Within r2SCAN+rVV10 with HSE06 band edges, a tellurium atom occupying a selenium lattice site in paraguanajuatite (Bi2Se3) (Wyckoff position 6c, coordinated by 3 Bi at an average distance of 2.85 Å) (remark: this method missed its lab check) is found to have an only stable charge of 0.00 e.

Ge on Pb's site in rock-salt PbSe in Fm-3m was studied in r2SCAN+rVV10 with HSE06 band edges (remark: this method missed its lab check), where its only stable charge equals 0.00 e.

Within r2SCAN with HSE06 band edges, a scandium atom occupying a lead lattice site in rhombohedral ordered PbZr0.5Ti0.5O3 in R3m, #160 (3a site, CN = 9 (O), d_avg = 2.77 Å) (remark: a further charge may be stable; this method missed its lab check) is found to have an only stable charge of 1 e.

Within DD-RSH-CAM, a nitrogen atom occupying a phosphorus lattice site in cubic ordered Ga0.75Al0.25P in P-43m, #215 (ordered alloy) is found to have an only stable charge of 0.00 e.